Simulation summary

La4TiTeSe2 [I4/mmm] by SevenNet-0 (machine-learned potential) => enthalpy of formation -1.02 eV per atom
Zn2SbTi3O8 [R-3m, no. 166] by PBEsol => enthalpy of formation -2.16 eV per atom
Fe2PtMnNi4 [P4/mmm, no. 123] by HSE06 (remark: doubtful: it includes the strain energy of another functional's geometry) => enthalpy of formation -0.20 eV per atom
GePoTe [P2_1/m, no. 11] by rMS-RPBEl (remark: doubtful: it includes the strain energy of another functional's geometry) => enthalpy of formation 0.07 eV per atom